Simulation summary

r²SCAN+rVV10 with HSE06 band edges gives the I4/mmm Rb2CaH4(001)/Pn-3m Cu2O(110) interface a VBO (Rb2CaH4 − Cu2O) of -1.64 eV and a CBO (Rb2CaH4 − Cu2O) of 0.833 eV.
r²SCAN+rVV10 with HSE06 band edges gives the P-3m1 Er2O2Se(0001)/F-43m InP(110) interface (remark: 4f levels left out) a VBO (Er2O2Se − InP) of 0.319 eV and a CBO (Er2O2Se − InP) of 1.91 eV.
r²SCAN+rVV10 with HSE06 band edges predicts that the P4/nmm PrOBr(001)/P4_2/mnm SnO2(110) interface (remark: 4f levels left out) has a VBO (PrOBr − SnO2) of 0.579 eV and a CBO (PrOBr − SnO2) of 3.10 eV.
r²SCAN+rVV10 with HSE06 band edges gives R-3m CuInO2(01-12) on I41/a NbO2(100) a VBO (CuInO2 − NbO2) of -0.443 eV and a CBO (CuInO2 − NbO2) of -0.273 eV.
r²SCAN+rVV10 with HSE06 band edges gives the F-43m GaSb(110)/I-42d CuInTe2(110) interface a VBO (GaSb − CuInTe2) of 0.360 eV and a CBO (GaSb − CuInTe2) of 0.143 eV.
r²SCAN+rVV10 with HSE06 band edges predicts that the P6_3/mmc BN(0001)/F-43m CuCl(110) interface has a VBO (BN − CuCl) of -0.702 eV and a CBO (BN − CuCl) of 2.45 eV.
r²SCAN+rVV10 with HSE06 band edges predicts that the Pm-3m PbTiO3(100)/I-4 Cu2ZnSnSe4(100) interface has a VBO (PbTiO3 − Cu2ZnSnSe4) of -0.244 eV and a CBO (PbTiO3 − Cu2ZnSnSe4) of 1.70 eV.
r²SCAN+rVV10 with HSE06 band edges predicts that the P4_2/nmc ZrO2(100)/Ia-3 In2O3(110) interface has a VBO (ZrO2 − In2O3) of -0.0773 eV and a CBO (ZrO2 − In2O3) of 3.01 eV.